| crystal | symmetry | system | experiment | functional | remark | electron effective mass [m0] |
|---|---|---|---|---|---|---|
| orthorhombic LiNa$_5$S$_6$ | Amm2 | under biaxial strain of -1.5% in the (001) plane | - | DFT (r2SCAN) | - | 0.36 |
| monoclinic AlGaN$_6$Sc$_4$ | C2/m | - | - | DFT (r2SCAN) | - | 0.38 |
| silicon clathrate VIII | - | external pressure of 1 GPa | Si (phase not stated) at ambient pressure: electron mass = 0.19 m_e (smallest effective mass) | GLLB-SC | - | 0.51 |
| CaSi6N8 | Imm2 | - | - | PBEsol+D3 | - | 1.44 |
| tetragonal AlGaN$_3$Sc | I4mm | under biaxial strain of -1% in the (001) plane | - | DFT-PBEsol | doubtful | 0.22 |
| rhombohedral BGaP$_2$ | R3m | - | - | WC | - | 0.32 |
| Sr2ZrPbO6 | Fm-3m | - | - | DFT-PBEsol | - | 0.38 |
| monoclinic Mn$_3$SSe$_3$Zn | Pm | - | - | DFT-PBE | doubtful | 2.04 |
| trigonal ordered ZnSe$_{0.5}$S$_{0.5}$ | P3m1 | - | - | PW91 | - | 0.13 |
| tetragonal Br$_2$N$_2$Sr$_2$Ti | I4/mmm | external pressure of 10 GPa | - | DFT (r2SCAN) | - | 0.67 |
| NaLiSb2F12 | R-3m | +1.6% biaxial strain in the (10-10) plane | - | DFT-PBE | - | 0.97 |
| Sc4In2GaAlN8 | Cm | +3% uniaxial strain along [010] | - | DFT-PBEsol | doubtful | 0.44 |
| rhombohedral AlCdInO$_4$ | R3m | - | - | TPSS | doubtful: the differences between the cells may be largely numerical noise or rounding | 0.21 |
| orthorhombic ordered In$_{0.5}$Al$_{0.5}$N | Pmn2$_1$ | under biaxial strain of -1.5% in the (001) plane | - | PBE+D3(BJ) | - | 0.18 |
| BeCd2HgSe4 | Pm | - | - | revPBE | - | 0.08 |
| trigonal Al$_3$Ga$_2$InN$_6$ | P3m1 | - | - | mBJ | - | 0.38 |
| monoclinic Al$_2$GaIn$_2$P$_5$ | C2 | - | - | DFT-PBEsol | doubtful | 0.35 |
| half-Heusler NiSbSc | F$\bar{4}$3m | - | - | DFT (LDA) | doubtful: the gap is so narrow that the bands may be inverted | 0.80 |
| YGaAl2N4 | P-42m | +1% uniaxial strain along [001] | - | WC | - | 0.23 |
| alpha-mercurous molybdate | C2/c | - | - | rev-vdW-DF2 | - | 0.56 |
| orthorhombic S$_6$SeZn$_7$ | Imm2 | under biaxial strain of -1.5% in the (001) plane, other dimensions fixed | - | DFT (r2SCAN) | - | 0.19 |
| rhombohedral AlIn$_2$O$_6$Sc | R3 | under biaxial strain of -1.2% in the (10$\bar{1}$0) plane | - | DFT (r2SCAN) | - | 0.35 |
| trigonal Cd$_2$PbSSe$_2$ | P$\bar{3}$m1 | - | - | DFT-PBE | doubtful: the gap is so narrow that the bands may be inverted | 0.20 |
| orthorhombic O$_6$Si$_2$Sn | C222 | external pressure of 4 GPa | - | rev-vdW-DF2 | - | 0.65 |